With PET-MAD-S 1.6 (machine-learned potential), we obtain for SnBi₂Se₄ (No. 69) a V/N of 29.0 Å^3/atom.